First-principles data

Tl3PaF8 in Pm-3m
functional: PBE0
calculated smallest direct gap: 5.31 eV
crystal density: 6.87 g/cm^3
energy relative to competing phases: -10 meV per atom

Mo2N3 in Cm, interstitial H
functional: r²SCAN
remark: in a cell of 10 atoms
H binding energy (one added atom): 0.32 eV
change in cell volume induced by one extra hydrogen atom: 4.6 Å^3

(02-21)-oriented In₇Te₁₀ surface in R32
functional: r²SCAN+rVV10
surface energy γ: 0.4 J/m²

Ca7BeMn8Te8O48 in P1
functional: r²SCAN+U
ΔHf: -2.0 eV atom⁻¹